Calculated properties

WMoS₃Te (space group No. 11) by rVV10 (remark: doubtful) -> m_e* 0.60 m0
ScNbO₄ (space group No. 115), on the lattice of YNbO4 by TPSS (remark: doubtful) -> m_e* 0.61 m0
In₂Ga₂PBi₃ (space group No. 25), on the lattice of In2Al2PBi3 by PBE+D3(BJ) -> electronic density of states near the Fermi level (within about 0.2 eV) 0.088 states/eV per atom
ZrS₂, two-dimensional crystal, +1.5% biaxial strain in its plane by WC -> ionization potential (IP) 6.90 eV
YGaAlN₃ (space group No. 12), on the lattice of YScAlN3 by PBEsol -> avg. NN distance r_NN 2.069 Å, ⟨d⟩ from the Ga site to its 6 NNs 2.235 Å
TiTaNbN3 (space group P3m1) by PBE -> theoretical VBM–CBM gap 0.00 eV
CaCrTaO₅ (space group No. 15) by r2SCAN -> largest atomic spin magnetic moment 2.770 Bohr magnetons
ZrAgSi₂ (space group No. 129) by PBEsol -> electronic density of states near the Fermi level (within about 0.2 eV) 0.407 states/eV per atom
cubic BaTiO₃ by PBE -> ΔH_f -3.08 eV per atom [measured: BaTiO3 (P4mm): formation enthalpy = -1659.8 kJ/mol (298 K)]
LiLaBi₂O₇ (space group No. 119), +3.6% shear strain between [100] and [001] by LDA (remark: doubtful) -> electronic density of states near the Fermi level (within about 0.4 eV) 0.116 states/eV per atom
ScAg₂ (space group No. 139) by PBEsol -> ρ_calc 8.014 g/cm^3, avg. NN distance r_NN 2.878 Å, lattice constant a 3.503 Å, cell parameter along the c axis 8.805 Å, ⟨d⟩ from the Ag site to its 14 NNs 3.065 Å [measured: a = 3.519, c = 8.992 Å (MoSi2 type)]
CoPd₂Pt (space group No. 8), on the lattice of CoPd2Ni by revPBE -> net magnetic moment μ 0.72 Bohr magnetons per atom
CdZn₃S₂Se₂ (space group No. 156) by PBE -> lattice constant a 4.017 Å, cell parameter along the c axis 13.33 Å, ρ_calc 4.731 g/cm^3, avg. NN distance r_NN 2.443 Å, shortest bond length from Cd to its first coordination sphere 2.552 Å, maximum first-shell Cd–neighbour separation r_max 2.606 Å
Sn₂S₃Se (space group No. 156), -1.5% biaxial strain in the (11-20) plane by PBE+D3(BJ) -> average volume per atom 22.9 Å³ per atom
Pt₃Pd₂Ni₃Si₄ (space group No. 6), +1.5% uniaxial strain along [001] by r2SCAN -> electronic density of states near the Fermi level (within about 0.4 eV) 0.197 states/eV per atom
Ta₇W (space group No. 229), +4.5% biaxial strain in the (001) plane, other dimensions held by PBE -> electronic density of states near the Fermi level (within about 0.2 eV) 1.335 states/eV per atom, ΔE vs. the undeformed cell 87.50 meV per atom, average in-plane normal stress (+ tensile, − compressive) 16.39 GPa